First-principles data

MgCd2Te3 (Cmc2_1, No. 36) | DFT (r2SCAN) | lowest optical phonon at the zone centre (negative if imaginary): 31.23 cm⁻¹
Cs2K2BeBi2 (R-3m, No. 166) | DFT (r2SCAN) | lowest optical phonon at the zone centre (negative if imaginary): 16.99 cm⁻¹ | mean lattice thermal conductivity at 300 K: 0.365 W/(m K) | lattice thermal conductivity across the c axis at 300 K: 0.359 W/(m K) | lattice thermal conductivity along the c axis at 300 K: 0.378 W/(m K) | mean lattice thermal conductivity at 300 K with a single isotope of each element: 0.366 W/(m K)
Co7Cu (Fm-3m, No. 225) | PET-OMat-S (machine-learned potential) | lowest optical phonon at the zone centre (negative if imaginary): 99.10 cm⁻¹
NbCoGa2 (P4/mmm, No. 123), cell parameters taken from VCoGa2 | hybrid DFT (HSE06) | lowest optical phonon at the zone centre (negative if imaginary): 147.6 cm⁻¹
InAl2GaBAs5 (Cm, No. 8), (001)-plane biaxial strain: +2% | DFT-PBEsol | lowest optical phonon at the zone centre (negative if imaginary): 52.05 cm⁻¹
Sr4GeTe5 (I4/mmm, No. 139), cell parameters taken from Sr4SnTe5 | DFT-PBEsol | lowest optical phonon at the zone centre (negative if imaginary): -121.7 cm⁻¹
Mg2BeZnSe4 (I-42m) | PET-MAD-S 1.6+D3(BJ) (machine-learned potential) | lowest optical phonon at the zone centre (negative if imaginary): 83.55 cm⁻¹
ordered Si1.5Ge1.5N4 (R-3m, No. 166) | DFT-PBEsol | lowest optical phonon at the zone centre (negative if imaginary): 144.9 cm⁻¹ | mean electronic relative permittivity: 6.103 | mean lattice thermal conductivity at 300 K: 47.37 W/(m K) | lattice thermal conductivity across the c axis at 300 K: 47.00 W/(m K) | lattice thermal conductivity along the c axis at 300 K: 48.12 W/(m K) | mean lattice thermal conductivity at 300 K with a single isotope of each element: 50.20 W/(m K)
Y2Ga (I4/mmm, No. 139) | MACE-MPA-0 (machine-learned potential) | lowest optical phonon at the zone centre (negative if imaginary): 88.72 cm⁻¹
MoTiCN (R3m, No. 160), under 7.5 GPa | PET-OMat-S (machine-learned potential) | lowest optical phonon at the zone centre (negative if imaginary): 157.2 cm⁻¹
K3Au3P2 (R-3m, No. 166) | DFT (r2SCAN) | lowest optical phonon at the zone centre (negative if imaginary): 43.11 cm⁻¹ | mean electronic relative permittivity: 7.342 | long-wavelength refractive index (mean over directions): 2.710
MgSnHg2S4 (Cm) | SevenNet-l3i5 (machine-learned potential) | lowest optical phonon at the zone centre (negative if imaginary): 24.98 cm⁻¹
NaFeO6Br (P312, No. 149), cell parameters taken from NaFeO6I | MACE-MPA-0+D3(BJ) (machine-learned potential) | lowest optical phonon at the zone centre (negative if imaginary): 89.52 cm⁻¹
SnHfO3 (R3m, No. 160) | DFT (r2SCAN) | lowest optical phonon at the zone centre (negative if imaginary): 133.2 cm⁻¹ | mean lattice thermal conductivity at 300 K: 6.500 W/(m K) | lattice thermal conductivity across the c axis at 300 K: 7.167 W/(m K) | lattice thermal conductivity along the c axis at 300 K: 5.165 W/(m K) | mean lattice thermal conductivity at 300 K with a single isotope of each element: 6.563 W/(m K)
ordered In0.5Al1.5NSb (Cm, No. 8) | DFT (r2SCAN) | lowest optical phonon at the zone centre (negative if imaginary): 36.23 cm⁻¹
Mg2SiO4 (P-3m1), -1.2% uniaxial strain along [1-100] | DFT (r2SCAN) | lowest optical phonon at the zone centre (negative if imaginary): 152.6 cm⁻¹ | mean electronic relative permittivity: 2.713 | long-wavelength refractive index (mean over directions): 1.647 [observed: unstrained Mg2SiO4 (olivine): refractive index 1.651 (at 589 nm, mean index)]
α-ditantalum carbide, sheared by +3.6% between the [11-20] and [1-100] axes | HISS | lowest optical phonon at the zone centre (negative if imaginary): 126.2 cm⁻¹
Pb2VO4 (I4/mmm, No. 139) | SevenNet-l3i5 (machine-learned potential) | lowest optical phonon at the zone centre (negative if imaginary): -113.2 cm⁻¹
SnSeTe (P-3m1), on the lattice of TiSeTe | rVV10 | lowest optical phonon at the zone centre (negative if imaginary): 34.84 cm⁻¹
Ti2TaGe6 (C222, No. 21) | PET-MAD-S 1.6 (machine-learned potential) | lowest optical phonon at the zone centre (negative if imaginary): 100.8 cm⁻¹
ZrTi2InB (P4/mmm, No. 123) | HISS | lowest optical phonon at the zone centre (negative if imaginary): 122.9 cm⁻¹
Sn7Ge3PbSi (P3m1, No. 156), under 3 GPa | DFT (r2SCAN) | lowest optical phonon at the zone centre (negative if imaginary): 24.75 cm⁻¹
Cd2Zn3Te5 (I-4m2), +3.6% shear strain between [100] and [001] | DFT (r2SCAN) | lowest optical phonon at the zone centre (negative if imaginary): 32.42 cm⁻¹
Ba2AuBi (Fm-3m, No. 225) | HISS+SOC | lowest optical phonon at the zone centre (negative if imaginary): 35.96 cm⁻¹